Computed values

When FePO4 in P6422 is calculated with r²SCAN+U, the ⟨q_Bader⟩(Fe) is 2.00 e, the ⟨q_Bader⟩(P) is 3.92 e and the ⟨q_Bader⟩(O) is -1.48 e.

When MgSO4 in No. 31 is calculated with r²SCAN, the r2SCAN band gap without spin-orbit coupling is 6.62 eV.

We ran r²SCAN+rVV10 on MgCuCsS2 in No. 67 and found that its electron effective mass m_n* (density of states) is 0.42 m₀, its effective DOS N_c (T = 300 K) is 6.9e+18 cm^-3, its gap to the next-higher conduction band is 0.64 eV, its hole eff. mass is 1.5 m₀, its m*_DOS,h is 2.7 m₀ and its effective valence band density of states (300 K) is 1.1e+20 cm^-3.

When O3-type CrNaS2 is calculated with r²SCAN, the total magnetic moment per atom is 0.75 μ_B/atom.